DFT results

the reaction Zn(C2H5)(acac)* → Zn(acac)* + C2H5* on Ru(0001), acac: acetylacetonate
functional: rev-vdW-DF2
remark: this method puts whole depositions too far uphill
reaction energy relative to isolated adsorbed species, without coadsorbate interactions: -0.30 eV

the reaction MoO(acac)* → Mo(acac)* + O* on Mo(110), acac: acetylacetonate
functional: r2SCAN+rVV10//rev-vdW-DF2
remark: this method puts whole depositions too far uphill
reaction energy relative to isolated adsorbed species, without coadsorbate interactions: 0.31 eV